crystal  symmetry  theory  result
Li3Pu3SnS8  R-3m  r²SCAN  EFG tensor eigenvalue V_zz for Li 0.03 ×10²¹ V/m²; EFG tensor eigenvalue V_zz for Sn -1.61 ×10²¹ V/m²; η_Q(Sn) 0.00
ordered Ba0.5Ca0.5MgIn  P-3m1, trigonal  r²SCAN  EFG tensor eigenvalue V_zz for In 12.1 ×10²¹ V/m²; η_Q(In) 0.00; In quadrupolar coupling magnitude 226 MHz; highest NQR transition frequency for In 37.7 MHz
SrMoF5  C2/c, monoclinic  r²SCAN+U  EFG tensor eigenvalue V_zz for Sr -6.47 ×10²¹ V/m²; η_Q(Sr) 0.42; Sr quadrupolar coupling magnitude 47.7 MHz; highest NQR transition frequency for Sr 7.83 MHz; EFG tensor eigenvalue V_zz for Mo -8.52 ×10²¹ V/m²; η_Q(Mo) 0.88
Ca3LaPt4  P4/mmm, tetragonal  r²SCAN  EFG tensor eigenvalue V_zz for La 1.44 ×10²¹ V/m²; η_Q(La) 0.00; La quadrupolar coupling magnitude 7.15 MHz; highest NQR transition frequency for La 1.53 MHz
ScPt3Zn2  P-3m1  r²SCAN  EFG tensor eigenvalue V_zz for Sc -0.23 ×10²¹ V/m²; η_Q(Sc) 0.00; Sc quadrupolar coupling magnitude 1.23 MHz; highest NQR transition frequency for Sc 0.264 MHz
K2SmBiSe4  P2/m, monoclinic  r²SCAN+rVV10  EFG tensor eigenvalue V_zz for Bi 4.59 ×10²¹ V/m²; η_Q(Bi) 0.53; Bi quadrupolar coupling magnitude 46.9 MHz; highest NQR transition frequency for Bi 7.64 MHz
Sr2CrZrO6  I4/m  r²SCAN+U  EFG tensor eigenvalue V_zz for Sr -1.94 ×10²¹ V/m²; η_Q(Sr) 0.00; Sr quadrupolar coupling magnitude 14.3 MHz; highest NQR transition frequency for Sr 2.39 MHz; EFG tensor eigenvalue V_zz for Cr -8.46 ×10²¹ V/m²; η_Q(Cr) 0.00
Cs2RbVCl6  Fm-3m  r²SCAN+U+rVV10  EFG tensor eigenvalue V_zz for Cl 8.10 ×10²¹ V/m²; η_Q(Cl) 0.23; Cl quadrupolar coupling magnitude 16.0 MHz; highest NQR transition frequency for Cl 8.07 MHz
Sr7ZrN6  Pbcn, orthorhombic  r²SCAN  EFG tensor eigenvalue V_zz for Zr 7.72 ×10²¹ V/m²; η_Q(Zr) 0.16; Zr quadrupolar coupling magnitude 32.9 MHz; highest NQR transition frequency for Zr 9.81 MHz
Ti3VZn2  P4/mmm, tetragonal  r²SCAN  EFG tensor eigenvalue V_zz for V 3.08 ×10²¹ V/m²; η_Q(V) 0.32; V quadrupolar coupling magnitude 3.88 MHz; highest NQR transition frequency for V 0.822 MHz; EFG tensor eigenvalue V_zz for Zn -0.76 ×10²¹ V/m²; η_Q(Zn) 0.87
RbSrVBr6  P-31c  r²SCAN+U+rVV10  EFG tensor eigenvalue V_zz for Rb -0.58 ×10²¹ V/m²; η_Q(Rb) 0.00; Rb quadrupolar coupling magnitude 1.88 MHz; highest NQR transition frequency for Rb 0.938 MHz; EFG tensor eigenvalue V_zz for Sr 3.34 ×10²¹ V/m²; η_Q(Sr) 0.00
MgZn2Al6  C2/m  r²SCAN  EFG tensor eigenvalue V_zz for Mg -0.41 ×10²¹ V/m²; η_Q(Mg) 0.38; Mg quadrupolar coupling magnitude 1.96 MHz; highest NQR transition frequency for Mg 0.571 MHz; EFG tensor eigenvalue V_zz for Zn 0.52 ×10²¹ V/m²; η_Q(Zn) 0.01
Fe2AlB2  Cmmm, orthorhombic  r²SCAN  EFG tensor eigenvalue V_zz for Fe -0.89 ×10²¹ V/m²; η_Q(Fe) 0.12; EFG tensor eigenvalue V_zz for Al -1.11 ×10²¹ V/m²; η_Q(Al) 0.59; Al quadrupolar coupling magnitude 3.92 MHz; highest NQR transition frequency for Al 1.11 MHz
Sc2Zn  Pnma, orthorhombic  r²SCAN  EFG tensor eigenvalue V_zz for Zn -2.74 ×10²¹ V/m²; η_Q(Zn) 0.89; Zn quadrupolar coupling magnitude 8.07 MHz; highest NQR transition frequency for Zn 2.17 MHz
MgSeO4  Pnma  r²SCAN  EFG tensor eigenvalue V_zz for Mg 2.13 ×10²¹ V/m²; η_Q(Mg) 0.93; Mg quadrupolar coupling magnitude 10.2 MHz; highest NQR transition frequency for Mg 2.74 MHz; EFG tensor eigenvalue V_zz for Se 1.91 ×10²¹ V/m²; η_Q(Se) 0.18
Ca2CuTaO6  P21/m, monoclinic  r²SCAN  EFG tensor eigenvalue V_zz for Cu -19.2 ×10²¹ V/m²; η_Q(Cu) 0.04; Cu quadrupolar coupling magnitude 102 MHz; highest NQR transition frequency for Cu 51.1 MHz; EFG tensor eigenvalue V_zz for Ta 27.0 ×10²¹ V/m²; η_Q(Ta) 0.90